Calculated properties

Calculations on RbHf2AsS3 (space group Cm) (gap: HSE06, wavelength: 589, thickness: 500) with r2SCAN+rVV10 yield a theoretical Kane energy of the transition across the least direct gap of 0.28 eV.